Calculated properties

* tetragonal AgO4I [I-42m, No. 121], (001) in-plane biaxial strain of +1.6%: PBE+D3(BJ) unit-cell edge length a 5.303 Å, volumetric mass density 4.993 g/cm³, lattice strain perpendicular to the (001) planes -1.984 %; vs lab value: unstrained AgO4I (tetragonal, I41/a): density 5.68 g/cm³